triclinic CuPbAsO4 (space group P-1) was studied in DD-RSH-CAM, where its calculated direct gap Eg,dir equals 4.680 eV.